Simulation summary

Li2AgAl3O6 (C2/m) | DFT-PBE | mean distance from the Ag site to its 2 nearest neighbours 2.391 Å
In3Ag5O4 (C2/m) | DFT-PBEsol | mean distance from the Ag site to its 2 nearest neighbours 2.077 Å
Ag2PbO2 (C2/c) | DFT-PBE | mean distance from the Ag site to its 2 nearest neighbours 2.108 Å